Calculated properties

vacancy-compensated Sc-doped Pca2₁ HfO₂, Sc on 6.25% of cation sites and vacancies on 1.56% of O sites, (001) layer biaxially strained by +2%, one Hf₃₀Sc₂O₆₃ quasirandom cell, no configurational averaging by r2SCAN+rVV10 => average polar anion displacement relative to the fluorite structure 0.253 Å